{"compound": "fluorinated In2O3(111) surface of the bixbyite phase at a F coverage of 3.4 nm⁻²", "system": "ligand transfer F* + Sn(acac)2 → acac* + SnF(acac), which hands acac to a top In atom (originally bonded to 3 O and 3 F), 1.78 nm² cell", "method": "rev-vdW-DF2//r2SCAN+rVV10", "remark": "not checked against measurements; the product has a lower form", "net reaction energy including product desorption, relative to the separated reactants [eV]": 0.02, "product desorption energy [eV]": 1.41}
{"compound": "H2S on the fluorinated β-Ga2O3(010) surface carrying 2.9 terminal and 8.7 bridging F atoms per nm²", "system": "coverage 0.73 per nm², intact", "method": "RPA@PBEsol//r2SCAN+rVV10", "remark": "not checked against measurements; the surface is metastable, as it has a lower form", "E_slab+ads − E_slab − E_ads,free [eV]": -1.02}
{"compound": "gas-phase dissociative electron attachment e⁻ + SiPhCl2 → SiPhCl⁻ + Cl", "method": "ωB97M-V//ωB97X-D3(BJ)", "remark": "not checked against measurements", "thermochemical threshold at 0 K [eV]": 2.05}
{"compound": "low-density a-InGaZnO4 model with ρ = 5.53 g·cm⁻³", "system": "Zn atom (bonded to 4 O; 2.57 Å from the defect) at interstitial H (charge -1; as a hydroxyl; nearest metals Zn at 2.4 Å, Zn at 2.5 Å, Zn at 2.6 Å, In at 3.3 Å and Ga at 3.4 Å)", "method": "r2SCAN", "remark": "such values missed their lab check; a learned potential made the glass; it may ionize in a larger cell; metals trap two of the electrons, and in HSE06 such forms are almost never as stable as charge +1; includes a lasting rearrangement of the glass", "⁶⁷Zn quadrupolar coupling constant C_Q [MHz]": -23.0, "asymmetry parameter η of the electric field gradient tensor": 0.36}
{"compound": "aqueous cleavage of the Si-N bond of Si(NH2)3-NH2 (a cluster model of silicon nitride) by water (helped by NH4⁺)", "system": "3 further explicit waters, etchant at 1 mol/L, associative path", "method": "LC-ωPBE-D3(BJ)/SMD//B3LYP-D4", "remark": "this method missed its lab check; the change with temperature is unreliable; ωB97M-V's Si-N barriers are far below those from measured etch rates", "per-bond log10 TST rate (rate in s⁻¹) for 1 M etchant at T = 80 °C": 5.2}
{"compound": "4-layer stack of InSe in AbbA CaaC BccB CbbC stacking", "system": "sites lettered from the bottom, anions in capitals", "method": "LDA", "remark": "not checked against measurements", "van der Waals gap between the facing atomic planes of layers 1 and 2 from the bottom [Å]": 2.866, "van der Waals gap between the facing atomic planes of layers 2 and 3 from the bottom [Å]": 2.870, "van der Waals gap between the facing atomic planes of layers 3 and 4 from the bottom [Å]": 2.951}
{"compound": "amorphous InGaZnO_x (In/Ga/Zn molar ratio 1/2/1)", "system": "In atom (bonded to 6 O; 2.47 Å from the defect) at interstitial H (charge -1; as a hydroxyl; nearest metals In at 2.5 Å, In at 2.6 Å, In at 2.6 Å, Ga at 2.9 Å and In at 3.0 Å)", "method": "LAK on r2SCAN geometries", "remark": "such values missed their lab check, which had only other elements; a learned potential made the glass; it may ionize in a larger cell; metals trap two of the electrons, and in HSE06 such forms are almost never as stable as charge +1; includes a lasting rearrangement of the glass", "¹¹⁵In quadrupole coupling C_Q (eQV_zz/h) [MHz]": -211}
{"compound": "gas-phase reaction ZrCl3(OtBu) → ZrCl2(OtBu) + Cl", "method": "ωB97M-V//PBE0-D3(BJ)", "remark": "not checked against measurements", "reaction enthalpy for bond cleavage at 298 K [kJ mol⁻¹]": 487.2, "ΔG_rxn at 298 K and 1 bar [kJ mol⁻¹]": 445, "ΔG_rxn at 500 K and 1 bar [kJ mol⁻¹]": 415, "ΔG_rxn at 700 K and 1 bar [kJ mol⁻¹]": 386}
{"compound": "a 4-atom Ti cluster on bare AlN(10-10)", "system": "lowest form found, unreacted with the surface", "method": "r2SCAN+rVV10", "remark": "this method missed its lab check; a much lower form may have been missed; the flat form isn't level", "binding energy relative to separate adsorbed clusters of 2 and 2 atoms (positive if bound) [eV]": 2.07}
{"compound": "m-ZrO2", "system": "complex of a vacant O site and H at an interstitial site, charge -2, spin 1/2, on the O site with 4 Zr at a mean 2.21 Å, about C1 symmetry, nucleus: O with 4 Zr at 2.10 to 2.31 Å and 1 H at 2.27 Å, 4.05 Å from the atom with the most spin", "method": "DD-PBE0 on HSE06 geometries", "a_iso(¹⁷O) [MHz]": -2.60, "¹⁷O axial hyperfine parameter b with A∥ = a + 2b [MHz]": -2.34, "Voronoi spin population of the atom [electrons]": 0.032}
{"compound": "bare Ge(001)-2×1 surface", "system": "reaction Al (second layer) + Ge (top layer) → Al (top layer) + Ge (second layer) (direct exchange between the top two layers; the two bonded atoms swap places directly, with no adatom or vacancy to help), 2.56 nm² cell", "method": "r2SCAN+rVV10", "zero-point vibrational energy (ZPVE) correction to the reaction energy [eV]": 0.00}
{"compound": "surface product of Ru(CpEt)2 + O-H* → O-Ru(CpEt)* + HCpEt on a-HfO2 with 6.7 OH sites per square nanometer", "system": "reaction Ru(EtCp)* + H2 → RuH* + EtCpH, 1.19 nm² cell", "method": "rev-vdW-DF2//r2SCAN+rVV10", "remark": "not checked against measurements; one patch of a glass that a learned potential made; other bonds change too", "energy of the separated products relative to the separated reactants [eV]": 2.39}
{"compound": "amorphous SiO2 surface bearing 4.1 OH groups per nm²", "system": "reaction OH* + OctSH → C8H17S* + H2O (OctSH = 1-octanethiol), 2.90 nm² cell, gas at 10 Pa", "method": "transition-state theory on optB88-vdW//r2SCAN+rVV10", "remark": "r2SCAN+rVV10 missed its lab check on sticking probabilities; one patch of a glass that a learned potential made; the slab has a lower form", "log10 of the site-normalised net rate (s⁻¹) at 150 °C, parallel reactions not considered": -8.7, "log10 of the site-normalised net rate (s⁻¹) at 250 °C, parallel reactions not considered": -7.3, "log10 of the site-normalised net rate (s⁻¹) at 350 °C, parallel reactions not considered": -6.6, "log10 of the site-normalised net rate (s⁻¹) at 450 °C, parallel reactions not considered": -6.1}
{"compound": "4H-SiC", "system": "complex of substitutional Cl on the C site and a vacant C site, on the hexagonal site of C and the hexagonal site of C, net spin 0 μB at charge +1 and 1 μB at charge 0", "method": "HISS", "remark": "this method missed its lab check", "(0/+1) charge transition level above the VBM [eV]": 2.94, "(0/+1) charge transition level below the CBM [eV]": 0.74}
{"compound": "gas-phase ion-pair formation e⁻ + SiCl(OMe)3 → SiCl(OMe)2⁻ + OCH3⁺ (rearranged) + e⁻", "method": "PBE0-D3(BJ)//ωB97X-D3(BJ)", "remark": "not checked against measurements", "thermochemical threshold at 0 K [eV]": 10.38}
{"compound": "monoclinic HfZrO4", "space_group": "Pc", "system": "substitutional Ti on the Hf site, polar orthorhombic phase, Hf and Zr in alternate (001) planes, charge -1, spin 1/2, about C1 symmetry, nucleus: O with 1 Ti at 2.03 Å and 2 Zr at 2.03 to 2.15 Å, 2.03 Å from the atom with the most spin", "method": "r2SCAN on HSE06 geometries", "remark": "in a test radical the isotropic part was over 25% off the all-electron value", "a_iso(¹⁷O) [MHz]": 3.83, "¹⁷O axial hyperfine parameter b with A∥ = a + 2b [MHz]": -0.83}